Calculated properties

Pb3F5I (space group Cmc2_1), [010], [100] shear strain component = +3.6% by GGA-PBEsol (remark: doubtful) → conduction-band effective mass 0.82 m_e